compound & symmetry & case & method & remark & result \\
\hline
BaZnGa & #194 & neutral vacant gallium site, 24-atom cell, from the pure elements & r²SCAN & - & formation enthalpy 1.16 eV \\
Y₃Cu₂In₃ & #189 & (10-10) surface, 19.4 Å film & HSE03 & - & DOS within ~0.2 eV of EF 0.662 states/eV per atom \\
MgFe₄Sn₆ & #121 & (100) surface, 9.8 Å film & r²SCAN & - & mean NN distance 2.571 Å; slab thickness between the outermost nuclei 9.066 Å; minimum interatomic distance 2.293 Å \\
PdNiCu₂ & #166 & (10-10) surface, 6.0 Å film & HSE & - & calculated band gap 0.00 eV \\
CaZr2TeO8 & Cmmm & Cl substituting for O (next to 1 Ca, 1 Te and 1 Zr), 1 in 16 & r²SCAN & - & ΔE_sub 2.90 eV \\
Fe₆PtPdNi₂ & #99 & (110) surface, 5.6 Å film & GGA-PBEsol & doubtful & spin polarisation in the vicinity of the Fermi level -59.12 % \\
Ti4Mo & P21/m & (010) surface, 8.7 Å film & HISS & - & calculated band gap 0.00 eV \\
SnSi₄CGe₄ & #119 & neutral vacant silicon site (next to 4 Ge), 50-atom cell & HSE & - & DOS within ~0.4 eV of EF 0.095 states/eV per atom \\
ZrSn₄S₇Se₃ & #156 & arsenic-for-selenium substitution (site 1 of 3), 1 in 9 & vdW-DF-cx & doubtful: it includes the strain energy of another functional's geometry & ΔE_sub 1.57 eV \\
Sn₄TeSe₃ & #221 & - & mBEEF & doubtful: the cell and its end members may not have kept one structure & mixing energy relative to SnTe and SnSe in the Fm-3m structure 23.03 meV per atom \\
Ba₂SrIn₂As₄ & #12 & (010) surface, 4.3 Å film & GGA-PBEsol & - & mean NN distance 2.733 Å; slab thickness between the outermost nuclei 2.594 Å; minimum interatomic distance 2.372 Å \\
Sr6N2BiSb & Fm-3m & - & r²SCAN & - & hole eff. mass (directional harmonic avg.) 0.238 mₑ; VRH shear modulus G 40.87 GPa; aggregate Young's modulus Y (VRH) 95.93 GPa; mixing energy relative to Sr₃NBi and Sr₃NSb in the Pm-3m structure 0.533 meV per atom; νH 0.174; longitudinal wave velocity of the polycrystalline aggregate 4.467 km/s \\
PdPt3S4 & P42/m & neutral Pd-on-S antisite, 32-atom cell & r²SCAN & - & mean outward relaxation of the nearest neighbours around the defect 0.114 Å; greatest distance moved by any host atom 0.178 Å \\
InSiS₃ & - & neutral silicon-on-indium antisite defect in a sheet, 30-atom cell, from the pure elements & GGA-PBEsol & doubtful & formation enthalpy 1.02 eV \\
ScZr₂Au₆ & #12 & (010) surface, 15.3 Å film & r²SCAN+SOC & - & DOS within ~0.2 eV of EF 0.429 states/eV per atom \\
Na₂BeGeAs₂ & #156 & neutral vacant arsenic site (next to 3 Ge), 54-atom cell, from the pure elements & PET-OMat-S (machine-learned potential) & - & formation enthalpy 1.91 eV \\